Simulation summary

r²SCAN gives an O atom (bonded to 3 Ga; 3.88 Å from the defect) at an O vacancy (charge +2; the missing O was bonded to 1 In and 2 Zn; nearest metals In at 2.2 Å, Zn at 2.4 Å, Zn at 2.5 Å, Ga at 2.7 Å and Ga at 2.8 Å) in amorphous-phase InGaZnO₄ (remark: such values missed their lab check; a learned potential made the glass) a ¹⁷O C_Q of 5.29 MHz and an asymmetry parameter of the nuclear quadrupole interaction of 0.30.